First-principles data

crystal	system	functional	remark	weakest principal silicon-29 hyperfine coupling [MHz]	middle principal silicon-29 HFC value by magnitude [MHz]	largest-magnitude principal component of A(²⁹Si) [MHz]
diamond cubic silicon	interstitial calcium atom (Ca_i), charge +1, spin 1/2, about C3v symmetry, nucleus: Si with 4 Si at 2.34 to 2.50 Å and 1 Ca at 2.83 Å, 2.83 Å from the atom with the most spin, mean of 3 alike	hybrid DFT (HSE06)	probably depends on the cell's size; the isotropic part lacks core polarization	2.90	3.02	-9.21